Relaxed structures from a DFT study of the ligand transfer F* + NbCl5 → Cl* + NbFCl4, which hands Cl to the added Al atom (originally bonded to 5 F) on α-AlF3(01-12) with one added AlF3 unit

They can include metastable forms and reference structures, such as a clean host or a free molecule. Learned potentials proposed many of the starting structures, and made any amorphous part.

A slab (Al49Cl5F147Nb), relaxed in r2SCAN+rVV10 with the first 56 atoms held:
202
Lattice="13.872 0 0 0.5614 13.8607 0 0 0 30" pbc="T T F"
F 6.68 0.451 6
F 13.616 0.451 6.001
F 3.353 3.916 6
F 10.285 3.914 6.001
F 6.958 7.379 6.001
F 13.898 7.383 6
F 3.633 10.847 6
F 10.57 10.849 6
F 1.965 0.369 7.363
F 8.901 0.369 7.363
F 3.991 1.794 7.396
F 10.927 1.794 7.397
F 5.574 3.834 7.363
F 12.509 3.834 7.362
F 0.663 5.26 7.395
F 7.6 5.259 7.396
F 2.246 7.3 7.363
F 9.181 7.299 7.362
F 4.272 8.725 7.396
F 11.207 8.725 7.395
F 5.854 10.765 7.363
F 12.791 10.765 7.363
F 0.944 12.19 7.396
F 7.88 12.19 7.396
Al 0.153 0.141 7.579
Al 7.089 0.141 7.579
Al 3.762 3.606 7.579
Al 10.697 3.606 7.58
Al 0.434 7.072 7.579
Al 7.37 7.071 7.579
Al 4.042 10.536 7.579
Al 10.978 10.537 7.579
Al 3.605 0.18 7.966
Al 10.541 0.18 7.967
Al 0.277 3.646 7.966
Al 7.214 3.645 7.967
Al 3.886 7.111 7.966
Al 10.822 7.111 7.965
Al 0.559 10.576 7.966
Al 7.494 10.576 7.966
F 6.93 1.913 8.076
F 13.866 1.913 8.076
F 2.002 3.298 8.083
F 8.938 3.297 8.086
F 3.603 5.378 8.076
F 10.539 5.378 8.075
F 5.611 6.763 8.085
F 12.546 6.763 8.082
F 7.211 8.843 8.075
F 14.147 8.843 8.077
F 2.283 10.227 8.084
F 9.219 10.228 8.083
F 3.883 12.308 8.076
F 10.819 12.308 8.077
F 5.891 13.693 8.084
F 12.827 13.693 8.084
F 11.032 3.358 9.428
F 7.747 6.804 9.429
F 4.421 10.243 9.412
F 11.344 10.277 9.428
F 8.04 13.734 9.424
F 1.083 13.781 9.445
F 4.098 3.344 9.454
F 0.793 6.871 9.456
F 3.29 0.622 9.601
F 10.242 0.606 9.622
F 13.878 4.026 9.605
F 6.952 4.064 9.626
F 3.569 7.527 9.614
F 10.53 7.532 9.624
F 14.103 10.938 9.617
F 7.172 10.994 9.615
F 5.471 0.585 10.846
F 4.558 12.379 10.826
F 12.397 0.625 10.927
F 7.649 2.008 10.909
F 4.284 5.46 10.886
F 11.204 5.496 10.916
F 5.73 7.516 10.871
F 7.867 8.939 10.902
F 2.403 10.964 10.857
F 9.325 11 10.873
F 11.488 12.42 10.892
F 0.691 2.017 11.047
F 9.073 4.093 10.988
F 12.67 7.593 10.988
F 0.944 8.928 11.038
Al 7.219 0.273 11.141
F 2.131 4.047 11.061
Al 7.477 7.196 11.147
Al 4.149 10.648 11.121
Al 11.08 10.683 11.145
Al 0.277 0.261 11.202
Al 3.906 3.718 11.206
Al 10.814 3.746 11.161
Al 0.545 7.201 11.242
Al 3.754 0.249 11.297
Al 0.373 3.767 11.333
Al 4.017 7.184 11.335
Al 10.684 0.29 11.367
Al 7.359 3.734 11.384
Al 10.952 7.231 11.375
Al 0.676 10.674 11.351
Al 7.619 10.672 11.35
F 12.506 3.36 11.5
F 13.946 5.519 11.455
F 14.287 12.418 11.534
F 3.516 1.998 11.643
F 10.395 2.049 11.634
F 5.636 3.348 11.56
F 7.083 5.499 11.631
F 2.283 6.84 11.615
F 9.191 6.891 11.62
F 3.775 8.95 11.617
F 10.664 8.992 11.62
F 5.867 10.342 11.606
F 12.786 10.353 11.623
F 7.375 12.436 11.62
F 2.58 13.764 11.581
F 9.488 13.803 11.623
F 6.884 0.737 12.888
F 3.842 4.185 12.94
F 10.69 4.207 12.945
F 7.136 7.645 12.896
F 3.852 11.093 12.869
F 10.732 11.156 12.879
F 13.881 0.513 12.953
F 4.783 13.718 12.982
F 11.06 0.009 13.089
F 7.689 3.482 13.133
F 0.399 3.843 13.085
F 4.435 6.948 13.067
F 11.311 6.986 13.102
F 0.33 7.376 13.064
F 7.987 10.393 13.08
F 1.082 10.524 13.054
F 2.198 0.645 14.226
F 4.345 2.016 14.277
F 12.889 11.144 14.342
F 9.049 0.63 14.411
F 11.225 2.169 14.394
F 2.417 7.545 14.431
F 9.282 7.599 14.399
F 5.957 10.989 14.412
F 8.121 12.529 14.418
Al 7.314 0.406 14.53
F 2.232 3.374 14.472
F 7.834 5.602 14.498
Al 7.554 7.335 14.543
F 11.455 9.126 14.469
Al 4.214 10.774 14.526
Al 11.162 10.859 14.527
Al 10.922 3.889 14.634
F 4.5 9.025 14.6
F 1.282 12.536 14.558
Al 3.911 0.323 14.706
Al 0.429 0.403 14.71
F 13.899 2.119 14.687
Al 3.975 3.745 14.684
F 5.722 4.042 14.652
Al 10.837 0.418 14.916
Al 0.537 3.788 14.876
Al 4.124 7.23 14.857
Al 0.669 7.34 14.87
Al 11.047 7.37 14.928
F 0.401 9.082 14.917
Al 0.758 10.83 14.876
Al 7.734 10.78 14.911
Al 7.486 3.837 15.007
F 0.897 5.524 14.954
F 2.577 10.474 15.044
F 5.662 0.057 15.116
F 12.6 0.072 15.148
F 9.289 3.523 15.12
F 12.626 4.123 15.122
F 3.757 5.481 15.095
F 10.688 5.568 15.112
F 5.907 6.998 15.144
F 9.528 10.506 15.106
F 4.114 12.446 15.119
F 7.185 2.02 15.201
F 12.809 7.04 15.176
F 7.406 8.978 15.154
F 11.019 12.485 15.174
F 1.071 0.783 16.39
F 3.501 0.803 16.369
F 3.607 3.202 16.389
F 10.507 0.898 16.479
F 10.686 7.762 16.508
F 14.276 11.118 16.482
F 7.41 11.205 16.488
F 1.044 3.315 16.556
F 7.328 4.241 16.614
F 1.172 7.458 16.614
F 3.835 7.524 16.581
Al 2.294 2.028 16.986
Cl 2.779 9.905 17.858
Cl 2.551 5.371 18.171
Nb 2.499 7.661 18.271
Cl 2.356 1.928 19.054
Cl 0.7 7.875 19.594
Cl 4.152 7.664 19.814

A slab (Al49Cl5F147Nb), relaxed in r2SCAN+rVV10 with the first 56 atoms held:
202
Lattice="13.872 0 0 0.5614 13.8607 0 0 0 30" pbc="T T F"
F 6.68 0.451 6
F 13.616 0.451 6.001
F 3.353 3.916 6
F 10.285 3.914 6.001
F 6.958 7.379 6.001
F 13.898 7.383 6
F 3.633 10.847 6
F 10.57 10.849 6
F 1.965 0.369 7.363
F 8.901 0.369 7.363
F 3.991 1.794 7.396
F 10.927 1.794 7.397
F 5.574 3.834 7.363
F 12.509 3.834 7.362
F 0.663 5.26 7.395
F 7.6 5.259 7.396
F 2.246 7.3 7.363
F 9.181 7.299 7.362
F 4.272 8.725 7.396
F 11.207 8.725 7.395
F 5.854 10.765 7.363
F 12.791 10.765 7.363
F 0.944 12.19 7.396
F 7.88 12.19 7.396
Al 0.153 0.141 7.579
Al 7.089 0.141 7.579
Al 3.762 3.606 7.579
Al 10.697 3.606 7.58
Al 0.434 7.072 7.579
Al 7.37 7.071 7.579
Al 4.042 10.536 7.579
Al 10.978 10.537 7.579
Al 3.605 0.18 7.966
Al 10.541 0.18 7.967
Al 0.277 3.646 7.966
Al 7.214 3.645 7.967
Al 3.886 7.111 7.966
Al 10.822 7.111 7.965
Al 0.559 10.576 7.966
Al 7.494 10.576 7.966
F 6.93 1.913 8.076
F 13.866 1.913 8.076
F 2.002 3.298 8.083
F 8.938 3.297 8.086
F 3.603 5.378 8.076
F 10.539 5.378 8.075
F 5.611 6.763 8.085
F 12.546 6.763 8.082
F 7.211 8.843 8.075
F 14.147 8.843 8.077
F 2.283 10.227 8.084
F 9.219 10.228 8.083
F 3.883 12.308 8.076
F 10.819 12.308 8.077
F 5.891 13.693 8.084
F 12.827 13.693 8.084
F 4.096 3.327 9.445
F 11.036 3.363 9.436
F 7.757 6.801 9.425
F 0.803 6.901 9.444
F 4.4 10.255 9.443
F 11.337 10.285 9.434
F 8.034 13.735 9.427
F 1.082 13.824 9.45
F 3.285 0.602 9.606
F 10.241 0.611 9.623
F 13.863 3.956 9.613
F 6.947 4.064 9.625
F 3.557 7.543 9.6
F 10.532 7.535 9.624
F 14.108 10.896 9.618
F 7.182 10.99 9.62
F 4.276 5.444 10.838
F 5.737 7.508 10.84
F 5.458 0.576 10.851
F 12.385 0.665 10.949
F 7.635 2.007 10.915
F 11.203 5.504 10.921
F 7.882 8.939 10.906
F 2.402 10.962 10.921
F 9.321 11.008 10.899
F 4.547 12.367 10.873
F 11.479 12.433 10.901
F 2.119 4.041 11.049
F 9.066 4.098 10.98
F 12.67 7.613 10.981
Al 7.205 0.27 11.146
Al 7.482 7.197 11.139
F 0.943 8.935 11.135
Al 0.261 0.268 11.219
F 0.679 2.023 11.164
Al 3.897 3.707 11.19
Al 10.807 3.756 11.167
Al 0.544 7.198 11.226
Al 4.149 10.635 11.189
Al 11.074 10.693 11.153
Al 3.739 0.237 11.309
Al 4.019 7.169 11.292
Al 10.672 0.304 11.372
Al 7.354 3.734 11.382
Al 0.362 3.78 11.352
F 13.917 5.52 11.355
Al 10.955 7.241 11.377
Al 0.66 10.697 11.354
Al 7.615 10.669 11.367
F 14.229 12.438 11.434
F 12.496 3.376 11.549
F 3.507 1.992 11.635
F 10.378 2.063 11.639
F 5.629 3.352 11.56
F 7.082 5.501 11.631
F 2.283 6.821 11.585
F 9.196 6.89 11.624
F 3.777 8.919 11.629
F 10.658 8.999 11.628
F 5.877 10.317 11.609
F 12.773 10.36 11.63
F 7.367 12.434 11.627
F 2.56 13.762 11.589
F 9.476 13.812 11.626
F 6.855 0.728 12.895
F 3.817 4.17 12.92
F 7.141 7.653 12.885
F 10.745 11.173 12.894
F 13.856 0.402 12.996
F 10.656 4.231 12.953
F 4.473 6.853 12.99
F 0.317 7.238 13.044
F 3.926 11.038 12.959
F 4.754 13.73 13
F 11.043 0.029 13.099
F 7.692 3.475 13.131
F 0.403 3.994 13.105
F 11.333 6.997 13.106
F 7.957 10.406 13.111
F 1.001 10.729 13.059
F 2.155 0.63 14.251
F 4.307 2.006 14.295
F 2.434 7.501 14.331
F 9.01 0.649 14.387
F 11.2 2.195 14.397
F 9.297 7.607 14.386
Al 7.276 0.406 14.541
F 2.214 3.383 14.479
F 7.859 5.597 14.479
Al 7.572 7.329 14.525
F 4.505 8.942 14.47
F 11.449 9.149 14.458
F 5.941 10.958 14.549
F 12.856 11.197 14.497
F 8.087 12.53 14.474
F 13.91 2.158 14.624
Al 10.905 3.915 14.638
F 5.712 4.034 14.614
Al 11.13 10.881 14.552
Al 3.866 0.302 14.726
Al 3.965 3.733 14.665
Al 4.153 7.186 14.726
F 14.196 9.076 14.666
Al 4.193 10.701 14.694
Al 0.393 0.425 14.751
Al 0.686 7.369 14.82
F 1.225 12.549 14.814
Al 10.787 0.449 14.918
Al 0.528 3.835 14.886
Al 11.065 7.396 14.927
F 2.488 10.367 14.9
Al 0.73 10.807 14.895
Al 7.474 3.84 14.996
Al 7.713 10.768 14.966
F 5.623 0.062 15.137
F 9.278 3.544 15.144
F 12.615 4.141 15.127
F 3.75 5.467 15.051
F 0.91 5.57 15.082
F 10.695 5.594 15.124
F 5.92 6.954 15.085
F 9.514 10.498 15.122
F 4.051 12.443 15.129
F 12.552 0.143 15.193
F 7.162 2.025 15.209
F 12.832 7.072 15.208
F 7.41 8.949 15.182
F 10.955 12.52 15.176
F 3.46 0.84 16.385
F 1.027 0.879 16.422
F 3.591 3.262 16.399
F 10.429 0.934 16.476
F 3.896 7.436 16.483
F 1.332 7.803 16.5
F 10.696 7.798 16.504
F 1.03 3.383 16.569
F 7.28 4.261 16.595
F 0.508 10.796 16.555
F 7.472 11.17 16.565
Al 2.282 2.095 16.993
Cl 3.96 10.175 17.204
Nb 2.762 8.137 18.034
Cl 2.217 5.974 18.506
Cl 2.357 2.077 19.066
Cl 1.184 9.287 19.101
Cl 4.342 8.091 19.64
